[GGA-PBE] Ru3Co6Ni5 (P3m1): total magnetic moment per atom = 0.72 Bohr magnetons per atom
[PBE0] ordered Hg₀.₅Zn₀.₅O (P3m1) (remark: doubtful: the run may have ended in a false, metastable or unconverged electronic or spin state): computed bandgap = 0.49 eV